Calculations on hydrolysis of the Si–N bond in the silicon nitride cluster model Si(NHSiH3)(OH)2-NHSiH3 by water in aqueous solution (+3 explicit H2O, pure H2O, associative) with ωB97M-V/SMD//B3LYP-D4 (remark: this method missed its lab check) yield a Gibbs energy of the reactant complex relative to the separated reactants (25 °C) of 12.9 kJ/mol, a Gibbs energy of the first transition state relative to the separated reactants (Si-O forms and 2 H transfers, 25 °C) of 93.8 kJ/mol, a Gibbs energy of the first intermediate relative to the separated reactants (adduct, 25 °C) of 92.9 kJ/mol, a Gibbs energy of the second transition state relative to the separated reactants (H transfer, 25 °C) of 93.7 kJ/mol, a Gibbs energy of the second intermediate relative to the separated reactants (adduct, 25 °C) of 24.5 kJ/mol and a Gibbs energy of the product complex relative to the separated reactants (25 °C) of -12.8 kJ/mol. With PBE0-D3(BJ)/SMD//B3LYP-D4, we obtain for the aqueous oxidation of the In-As bond of InCl2(H2O)-AsH2 (a cluster model of InAs) by H2O2 (3 further explicit waters, etchant at 1 mol/L, multistep oxidation) (remark: this method missed its lab check; no saddle was found, so a constrained structure stands in for it; includes the metal's uptake of water; the metal may hold too few waters) a Gibbs energy of the second transition state relative to the separated reactants (In-As breaks, 25 °C) of -233.5 kJ/mol. Calculations on interstitial B at the coincidence interface of tetragonal MoSi2(110) with β-Si3N4(0001) (most stable interstitial site, one solute atom per 0.53 nm², matched at 3:1 surface cells, rotated by 29.9°, Si3N4 strained by 3.1% and 2.8%) with r2SCAN (remark: not checked against measurements; an idealized interface, with no sites tried inside the Si3N4) yield a segregation energy from an interstitial site in bulk MoSi2 (negative if bound) of -3.33 eV. Calculations on a Ga atom (neighbours O at 1.85, 1.85 and 1.85 Å; nearest metal Ga at 2.80 Å; 1.7 Å from the defect) with the most spin in its sphere at an O vacancy (charge +1; the missing O was bonded to 2 Ga and 2 Zn; nearest metals Ga at 1.7 Å, Zn at 2.0 Å, Ga at 2.5 Å, Zn at 2.7 Å and Zn at 2.9 Å) in amorphous ternary oxide containing gallium and zinc in a mole ratio of 1 to 1 with HSE06 on r2SCAN geometries (remark: a learned potential made the glass; this form is never the stable one in HSE06) yield a net s spin on the atom (in its PAW sphere) of 0.100 electrons, a net p spin on the atom (in its PAW sphere) of 0.109 electrons and a net d spin on the atom (in its PAW sphere) of 0.008 electrons. Calculations on the Σ15 (5-12)[11-2] symmetric tilt grain boundary in bcc W with r2SCAN + Landauer transport (remark: this method missed its lab check) yield a specific resistance of 1.36 fΩ m², a mean electron reflection probability of 53.8 % and a Landauer conductance per area of 0.3970 ×10¹⁵ S/m². With r2SCAN, we obtain for B replacing Si at the (103)[010] STGB in C11b WSi2 (most stable site, solute coverage of 1 atom per 1.00 nm²) a shortest B-W distance from the solute of 2.37 Å, a shortest B-Si distance from the solute of 2.39 Å, a Bader charge of the B solute of -0.66 e and a Voronoi volume of the B solute of 12.9 Å³. With B3LYP-D4/C-PCM, we obtain for HF2⁻-induced rupture of the Si–O linkage of Si(OH)2F-OH in aqueous medium (3 extra explicit H2O, [etchant] = 1 M, associative pathway) (remark: this method missed its lab check) a Gibbs energy rise at 25 °C (between the two points that set ωB97M-V's barrier) of 33.8 kJ/mol. Calculations on interstitial Al in cubic Y2O3 [Ia-3] with r2SCAN (remark: the spin is unsure; a lower state may be missing) yield a unpaired electrons (charge +3) of 0.0 and a unpaired electrons (charge +2) of 1. Calculations on randomly placed Si vacancies in Ta2Si [I4/mcm] (6.2 per 100 lattice sites, or 19% of the Si sites) with PBEsol yield a density of 13.9 g/cm³ and a volume change from the perfect crystal with as many sites (uncertain by 0.5 points or more) of -2.8 %. Calculations on the aqueous half-reaction [Co(NH3)2(H2O)4]³⁺ + e⁻ ⇌ [Co(NH3)2(H2O)4]²⁺ with PBE0-D3(BJ)/SMD//B3LYP-D4 with 12 explicit outer waters (remark: the method's mean absolute error on like measurements is 0.19 V) yield a standard reduction potential vs SHE of 1.56 V. Calculations on the reaction Sc(CH3C(O)CHC(CH2)O)(acac)2* → Sc(acac)2* + CH3C(O)CHC(CH2)O* on Al/Sc-terminated Al3Sc(111) (acac: acetylacetonate) with r2SCAN+rVV10//rev-vdW-DF2 (remark: the same calculation in rev-vdW-DF2 missed its lab check) yield an activation barrier from the adsorbed reactant of 0.87 eV. Calculations on the bcc Mo(110)/O/bcc Mo(110) junction with 44.5 O atoms per nm² (listed in order from bottom to top, close-packed rows aligned in plane) with r2SCAN (remark: an idealized interface; a lower structure may exist) yield a net Bader charge per area of the O of -49.3 e/nm². Calculations on a C atom (in C12H15HfO; bonded to 3 C and Hf; one of 2 alike) of the adsorbed product of the step O-Hf(MeCp)2(OMe)* + H2O → O-Hf(MeCp)2(OH)* + MeOH (earlier: Hf(MeCp)2Me(OMe) binds at O-H and loses Me as CH4) on (-111)-oriented monoclinic HfO2 after surface hydroxylation (2.3 × 10¹⁴ terminal and 2.3 × 10¹⁴ bridging OH groups/cm²) (coverage = 0.76/nm2) with HSE06 ΔSCF on r2SCAN+rVV10 geometries (remark: its lab check passed, but had no case like this; the product may have lower forms) yield a core-level C 1s binding energy (from the vacuum level of the adsorbate-free surface, calibrated to one measured line) of 289.99 eV. Calculations on the second intermediate in the aqueous cleavage of the Si-O bond of Si(OSiH3)3-OSiH3 (a cluster model of SiO2) by HF with H3O⁺ (3 further explicit waters, etchant at 1 mol/L, its parts already together, associative path; at this point: adduct) with ωB97M-V/SMD//B3LYP-D4 yield a Si-O Wiberg bond order (bond to the leaving group) of 0.33, an intrinsic atomic orbital charge on the central Si of 1.92 e, an intrinsic atomic orbital charge on the leaving O of -0.83 e and a Si-F Wiberg bond order (new bond) of 0.52. Calculations on a Ga atom (bonded to 4 O; 2.52 Å from the defect) at an O vacancy (charge +2; the missing O was bonded to 1 Ga and 2 Zn; nearest metals Zn at 2.2 Å, Zn at 2.4 Å, Ga at 2.5 Å, Ga at 2.7 Å and Ga at 2.7 Å) in a-InGaZnO4 model prepared by cooling at 270 K/ps with r2SCAN (remark: such values missed their lab check; a learned potential made the glass; includes a lasting rearrangement of the glass) yield a quadrupole coupling C_Q of ⁷¹Ga of 26.6 MHz and a field-gradient asymmetry η of 0.01. With ωB97X-D3(BJ), we obtain for gaseous HfCl2⁻ (doublet, anion of: hafnium dichloride) a harmonic wavenumber (mode 1 of 4 in ascending order) of 45 cm-1, a harmonic wavenumber (mode 2 of 4 in ascending order) of 46 cm-1, a harmonic wavenumber (mode 3 of 4 in ascending order) of 307 cm-1 and a harmonic wavenumber (mode 4 of 4 in ascending order) of 321 cm-1. Calculations on the transition state of the gas-phase oxidative addition W(CO)5 + NH3 → WH(NH2)(CO)5 (singlet path) with ωB97X-D3(BJ) yield a magnitude of the imaginary frequency of 1037 cm-1, a C-H distance (additional bond between the two reactants) of 1.90 Å, a C-H Mayer bond order (additional bond between the two reactants) of 0.13 and a total Hirshfeld charge on the first reactant's atoms of 0.11 e. Calculations on the band of the Hf-Cl stretch of Cl bonded to Hf (mixed with the motion of the slab's own bonds; the lower in wavenumber of 2 such; one mode per cell) at the reacting site after the step HfCl4 → HfCl3* + Cl* on clean Si(100)-p(2×2) with buckled dimers (1.2 nm² supercell) with PBEsol (remark: the product may have lower forms; less sure, as it couples to atoms that were held) yield a harmonic wavenumber of 321 cm-1. With r2SCAN+rVV10, we obtain for Mo_6 adsorbed on pristine rutile TiO2(110) (unreacted on the surface) (remark: this method missed its lab check; the program warned about an electronic state; depends on the slab's thickness) an energy of the heaped or upright form less the flat-lying form of -1.30 eV. Calculations on the aqueous cleavage of the B-F bond of [B(OH)3-F]⁻ by water (helped by HF) (3 further explicit waters, etchant at 1 mol/L, dissociative path) with ωB97M-V/C-PCM//B3LYP-D4 (remark: this method missed its lab check) yield a Gibbs energy barrier at 25 °C (largest rise from the reactants or any minimum reached first) of 35.1 kJ/mol and a log10 of the Eyring rate per bond in s⁻¹ (25 °C, 1 mol/L of etchant) of 6.7. With r2SCAN-D4//ωB97X-D3(BJ), we obtain for the gas-phase dissociative ionization e⁻ + nBu → 1-C4H8 + H⁺ + 2 e⁻ (parent molecule: butyl radical) (remark: not checked against measurements) a thermochemical threshold energy at 0 K of 15.21 eV. With rev-vdW-DF2, we obtain for the reaction MoOCl4(g) + 5 SiH3Cl(g) → MoSi2(s) + 2 SiCl2(g) + SiO(g) + 5 H2(g) + 5 HCl(g) (remark: this method missed its lab check, putting depositions too far uphill) an electronic reaction energy of 3.67 eV, a reaction free energy with each gas at 1 bar (200 °C) of -0.78 eV, a reaction free energy with each gas at 1 bar (300 °C) of -1.63 eV and a reaction free energy with each gas at 1 bar (400 °C) of -2.48 eV. With ωB97M-V/SMD//B3LYP-D4, we obtain for the first transition state in the aqueous cleavage of the Si-O bond of SiH(OSiH3)2-OSiH3 (a cluster model of hydrogen silsesquioxane) by F⁻ (3 further explicit waters, etchant at 1 mol/L, associative path; at this point: Si-F forms) a Si-O Wiberg bond order (bond to the leaving group) of 0.64, an intrinsic atomic orbital charge on the central Si of 1.65 e, an intrinsic atomic orbital charge on the leaving O of -1.03 e and a Si-F Wiberg bond order (forming bond) of 0.20. Calculations on [Pb(NH2OH)(H2O)5]2+ in water (distorted pentagonal pyramidal, singlet, ligand bound by 1 O on N, protonated at amine N; ligand, in any protonation state: hydroxylamine) with ωB97M-V/SMD//B3LYP-D4 with no outer waters yield a HOMO energy of -10.360 eV, a LUMO energy (may be a diffuse state) of 0.523 eV, a continuum solvation energy of -855.1 kJ/mol and a dipole moment (about the center of mass) of 4.83 D.